When a Hg-for-Si substitution in β-Si3N4 (charge -1, spin 1/2, about Cs symmetry, nucleus: Hg with 4 N at 2.07 to 2.16 Å, part of the defect, 2.16 Å from the atom with the most spin) is calculated with r2SCAN on HSE06 geometries (remark: the isotropic part lacks core polarization), the isotropic ¹⁹⁹Hg hyperfine coupling a is -759 MHz and the anisotropic ¹⁹⁹Hg hyperfine constant b (A∥ = a + 2b) is 139 MHz.